formula, symmetry, system, method, remark, result
gaseous BMe3(OH2), -, name: aquatrimethylboron, ωB97M-V without VV10//ωB97X-D3(BJ), -, dipole moment 2.97 D
amorphous InGaZnO4 (a-InGaZnO4), -, "Zn atom (with a share of the trapped electrons; neighbours O at 2.02, 2.04 and 2.08 Å; nearest metal In at 2.63 Å; 2.39 Å from the defect) at interstitial H (charge -1; as a hydroxyl; nearest metals Ga at 2.2 Å, Zn at 2.4 Å, Ga at 2.4 Å, In at 2.9 Å and Ga at 3.0 Å)", r2SCAN ΔSCF, "not checked against measurements; a learned potential made the glass; metals trap two of the electrons, and in HSE06 such forms are almost never as stable as charge +1; includes a lasting rearrangement of the glass; without the cell's charged background, about 0.2 eV higher per unit of positive charge", zinc 2p core-level binding energy minus its mean value in the film without defects 0.27 eV
polar Pca2₁ orthorhombic HfO2, -, "(101) film at 0% biaxial strain, uniform polarization reversal through the tetragonal structure", HSE06 on r2SCAN+rVV10 geometries, not checked against measurements, polarization switching barrier 83.2 meV per formula unit
isolated Mo adatom on the single-layer W0.75Mo0.25/W(110) surface alloy, -, -, transition-state theory on RPBE with r2SCAN+rVV10's prefactor, not checked against measurements; the added element's arrangement is assumed, adatom hop rate per path along the easy diffusion direction at 25 °C 0.24 s⁻¹; adatom hop rate per path along the easy diffusion direction at 100 °C 95 s⁻¹; adatom hop rate per path along the easy diffusion direction at 250 °C 89000 s⁻¹; adatom hop rate per path along the easy diffusion direction at 400 °C 3.9e+06 s⁻¹
"MoSi2(10-11) surface reaction SiHCl2* → SiHCl* + Cl* (hexagonal crystal structure, Si-terminated slab)", -, -, optB88-vdW//rev-vdW-DF2, not checked against measurements, "surface reaction energy ΔE, each adsorbate in its own cell -0.73 eV"
otherwise hydrogen-covered silicon (001)-(2×1) surface, -, "reaction H2S(g) → SH* + H* (dissociative adsorption) at the two atoms of one dimer (bare Si and bare Si), 2.36 nm² cell", transition-state theory on rev-vdW-DF2//r2SCAN+rVV10, r2SCAN+rVV10 missed its lab check on barriers, "common logarithm of the barrier-crossing frequency per free site, in s⁻¹, from the gas at 1 Torr and 1000 °C 4.5"
H-terminated Ge(001)-(2×1), -, "reaction H* + H* → H2(g) (recombinative desorption) with one atom from each of two neighbouring top atoms that aren't dimerised (GeH-H and GeH-H), 2.56 nm² cell", rev-vdW-DF2//r2SCAN+rVV10, r2SCAN+rVV10 missed its lab check on barriers; a lower path may exist, forward activation energy 1.83 eV; reverse reaction barrier relative to the adsorbed product state 1.97 eV
amorphous SiO2 film surface with an areal OH density of 4.1/nm², -, "reaction Mo(CO)6 → Mo(CO)5* + CO at a full inhibitor layer of 1,2,4-triazole (bound by triazole + OH* → C2H2N3* + H2O; 3.4 per nm²), 1.45 nm² cell, gas at 10 Pa", transition-state theory on rev-vdW-DF2//r2SCAN+rVV10, not checked against measurements; one patch of a glass that a learned potential made; the slab has a lower form; with estimated vibrations, base-10 logarithm of the unimolecular rate constant from the adsorbed state in s⁻¹ at 250 °C -5.2
orthorhombic Si2N2O, "Cmc21, No. 36", "Sb incorporated on the Si sublattice (Sb_Si), charge +1, atom: Si with 1 O at 1.62 Å and 3 N at 1.70 to 1.74 Å, 3.1 Å from the defect", PBEsol ΔSCF on r2SCAN geometries, such values missed their lab check; the frozen core may make Si's shifts 10 to 20% too large, Si 2p core-level shift relative to the perfect crystal 0.76 eV
the aqueous cleavage of the Si-N bond of Si(OH)3-NHCH3 (a cluster model of SiCN) by OH⁻, -, "3 further explicit waters, etchant at 1 mol/L, associative path", B3LYP-D4/C-PCM, this method missed its lab check; ωB97M-V's Si-N barriers are far below those from measured etch rates, free-energy increase ΔG at 25 °C between the two states identified by ωB97M-V as setting the barrier 60.8 kJ/mol
CsCl-type RuAl(110) / about 10 Å of melt-quenched Ti2ON / CsCl-type RuAl(110) junction, -, "the lowest in energy of 3 small samples, listed from the bottom up, close-packed rows parallel", DFT (r2SCAN), a learned potential made the glass; the film is partly ordered, mean net Bader charge on interlayer N -1.70 e; mean net Bader charge on interlayer O -1.33 e; mean net Bader charge on interlayer Ti 1.71 e
atomic O adsorbed on bare zinc-blende ZnS(110), -, coverage 0.82 per nm², r2SCAN+rVV10, a bond of the surface opens, shortest O-Zn bond length between adsorbate and surface 1.87 Å; shortest O-S bond length between adsorbate and surface 1.63 Å
clean Ru(0001) surface, -, "reaction Hf(NMe2)4 → C8H23HfN4* + H* (by C-H scission; Hf(NMe2)4 = tetrakis(dimethylamido)hafnium), 1.01 nm² cell", RPBE//r2SCAN+rVV10, r2SCAN+rVV10 missed its lab check on barriers; crowded by its periodic images, "ETS − EIS, with the adsorbed state as initial state (IS) 0.49 eV; ETS − E(separated reactants) 0.85 eV"
polar Pca2₁ Hf0.5Zr0.5O2 containing Y on 6.25% of cation sites together with compensating O-site vacancies on 1.56% of O sites, -, "(001) film at +2% biaxial strain, one quasi-random Hf15Zr15Y2O63 cell", DFT (LDA), not checked against measurements, a lattice parameter 5.311 Å; b-axis length 5.112 Å; lattice constant c 4.975 Å
transformation of Nb(O)(OH)2(ONb(O)(OH)2) into Nb(O)(OH)3 and Nb(O)(OH)2(OOH) by reaction with H2O2 under aqueous conditions, -, "undissociated molecules at 1 mol/L in pure water, no explicit solvent", ωB97M-V/SMD//B3LYP-D4, checked against only a few measurements, G(products) − G(reactants) at 25 °C 17.2 kJ/mol; electronic energy change of the reaction 26.1 kJ/mol
Al/Co-terminated CoAl(110) with adsorbed AlCl3, -, -, RPBE//rev-vdW-DF2, "the same calculation in rev-vdW-DF2 missed its lab check on binding energies; some starts fell apart, so it may be short-lived", Gibbs adsorption energy within the harmonic approximation at 200 °C and 10 Pa 0.26 eV; Gibbs adsorption energy within the harmonic approximation at 300 °C and 10 Pa 0.50 eV; Gibbs adsorption energy within the harmonic approximation at 400 °C and 10 Pa 0.74 eV
substitutional Ru at the Co site 0.9 Å below the Co/Si-terminated CoSi(100) surface, -, -, rev-vdW-DF2, this method missed its lab check on pure metals, energy of the impurity at this site relative to the same kind of site 4.3 Å deep (negative means more stable here) -0.36 eV
zinc-blende Si0.5Ge0.5, -, "Hg incorporated on the Si sublattice (Hg_Si), an ordered alloy, in its lowest form at each charge", DFT (r2SCAN), not checked against measurements, "relaxation volume for q = -1, EF at the VBM 10.8 Å³; V_rel (q = -1, EF = CBM) 13.7 Å³; dΔE_f/dε for (001) in-plane biaxial strain (positive in tension), q = -1, εF = 0 at the VBM -74 meV/%; rate of change of the formation energy with uniaxial-stress tensile strain along [110], q = -1, Fermi energy at the valence band edge, lowest value over orientations -63 meV/%; formation energy change per unit tensile strain under [110] uniaxial stress, highest value over orientations, q = -1, EF at the valence band maximum -9 meV/%"
monoclinic ordered In0.125Al0.875N, "Cm, No. 8", "Sb incorporated on the Al sublattice (Sb_Al), an ordered alloy, on the 2a site with 4 N neighbours at a mean 1.91 Å", hybrid DFT (HSE06), -, "shortest Sb–N bond length, q = +2 1.97 Å; distance of the Sb atom from the lattice site, charge +2 0.01 Å; shortest Sb–N bond length, q = +1 2.03 Å; distance of the Sb atom from the lattice site, charge +1 0.13 Å; shortest Sb–N bond length, q = 0 2.07 Å; distance of the Sb atom from the lattice site, charge 0 0.13 Å"
gaseous Si(NHMe)⁻, -, "triplet, anion of: (methylamido)silicon", ωB97X-D3(BJ), a ground state's spin is unsure; the ion is at best metastable, energy of zero-point vibrations 1.438 eV; lowest vibrational frequency in the harmonic approximation 146 cm⁻¹; ω_max (harmonic) 3572 cm⁻¹
cubic Ir, "Fm-3m, No. 225", lead on an iridium site at a coherent twin boundary (CTB) on (111), DFT (r2SCAN), not checked against measurements, "ΔE_seg (site adjacent to the fault plane, nearest position, negative = segregation favored) -0.114 eV"
C2H5(a) → CH3(a) + CH2(a) on the molybdenum (321) surface, -, -, rev-vdW-DF2, -, "length of the breaking C-C bond at the TS 2.14 Å; imaginary frequency of the transition state (magnitude, rigid slab) 456 cm⁻¹; q_Bader(ads) at the TS -0.77 e; ZPE correction to the forward barrier -0.15 eV"
cubic AlRu, "Pm-3m, No. 221", W incorporated on the Al sublattice (W_Al), DFT (r2SCAN), -, QTAIM atomic charge q(W) 0.91 e; magnetic moment on the W atom 0.0 μ_B; relaxation volume ΔV_rel 3.4 Å³; closest W-Ru contact 2.59 Å; closest W-Al contact 3.00 Å
gas-phase reaction Al(CH3CH(CH3)O)(CH3)2 + SiH(NH2)3 → AlH(CH3CH(CH3)O)(CH3) + Si(CH3)(NH2)3, -, second reactant: a molecular model of a hydride on nitride; surface modeled: silicon nitride, PW6B95-D3(BJ)//ωB97X-D3(BJ), "not checked against measurements; the pair has a much lower bound form, so the molecule may stay on the site instead", ΔHr(T = 298 K) -2.2 kJ/mol
a shorted capacitor of polar (Pca21) HfO2 (001) between N-ended VN(111) electrodes, -, "8 cation planes thick, rock-salt VN strained to fit the film, abrupt single-domain model, polarization counted from cubic fluorite", r2SCAN+rVV10, the same calculation in HSE06 missed its lab check; an electrode reconstructed, electron SBH at the interface on the tail side of the polarization vector 2.54 eV; Φn (P pointing toward the interface) 4.11 eV; p-type SBH (polarization away from the interface) 2.54 eV; depth of the valence-band maximum below the electrode Fermi level (P toward the interface) 0.97 eV
zinc-blende InAs, -, "B incorporated on the In sublattice (B_In), neutral", PBEsol (partly with r2SCAN force constants) + T-matrix and Boltzmann transport, the same calculation in r2SCAN missed its lab check; the host's gap nearly or wholly closes in this functional, "lattice thermal conductivity at 300 K for a defect concentration of 1 × 10¹⁷ cm⁻³ 20.8 W m⁻¹ K⁻¹; phonon heat conductivity for 1 × 10¹⁸ defects per cubic centimetre at 300 K 20.6 W m⁻¹ K⁻¹; κL at 300 K with 1 × 10¹⁹ defects/cm³ 19.2 W m⁻¹ K⁻¹; κph (T = 300 K, N_def = 1 × 10²⁰ cm⁻³) 13.2 W m⁻¹ K⁻¹; lattice thermal conductivity (LTC) with 1 × 10^21 defects/cm^3 at T = 300 K 5.95 W m⁻¹ K⁻¹"
isolated neutral Na–Sb atom pair, -, "lowest electronic state found, relative to the separate atoms", scalar-relativistic MP2, not checked against measurements, interatomic potential at 1.8 Å 5.205 eV; interatomic potential at 2 Å 2.454 eV; interatomic potential at 2.2 Å 0.657 eV; interatomic potential at 2.4 Å -0.317 eV; interatomic potential at 2.6 Å -0.789 eV
one excess Ir atom in hydrogenated a-SiCN at 39 at.% H, -, mean over cells' lowest sites, r2SCAN+rVV10 on r2SCAN geometries, not checked against measurements; the glass is a bond-switching model, ε(0/+) − Ev 1.59 eV; ε(−/0) − Ev 2.03 eV
the gas-phase dissociative ionization e⁻ + SiH3(hmds) → SiH2(hmds)⁺ + H + 2 e⁻, -, hmds: bis(trimethylsilyl)amido, B2GP-PLYP-D3(BJ)//ωB97X-D3(BJ), not checked against measurements, "Eth (thermochemical, 0 K) 9.72 eV"
gaseous SnCl2(OH), -, name: dichloro(hydroxo)tin, binary-encounter-Bethe (BEB) theory on Hartree-Fock orbitals with an ωB97M-V threshold, not checked against measurements, "kiz (Maxwellian, Te = 2 eV) 2e-16 m³/s; kiz (Maxwellian, Te = 3 eV) 1.9e-15 m³/s; kiz (Maxwellian, Te = 5 eV) 1.4e-14 m³/s; kiz (Maxwellian, Te = 10 eV) 7.5e-14 m³/s"
cubic Cu2O, "Pn-3m, No. 224", "Li incorporated on the Cu sublattice (Li_Cu), in the growth that favours it most, with chemical potentials relative to the elements of -2.42 eV for Li and 0 eV for Cu", r2SCAN with HSE06 band edges, not checked against measurements, charge-state 0 formation energy (EF at the VB maximum) 0.32 eV; defect formation enthalpy with the Fermi energy at midgap 0.32 eV
AlB2-type YB2, "P6/mmm, No. 191", r2SCAN structure, r2SCAN + Boltzmann transport with a constant mean free path, this method missed its lab check; the mean Hall coefficient's sign depends on the scattering that is assumed, "low-field Hall coefficient R0 for H ∥ a at T = 295 K 0.946 ×10⁻¹⁰ m³/C; 295 K low-field ordinary Hall coefficient (B along c, electrons negative, holes positive) -0.521 ×10⁻¹⁰ m³/C; low-field ordinary Hall constant at 295 K, averaged over field directions (positive if hole-like) 0.457 ×10⁻¹⁰ m³/C"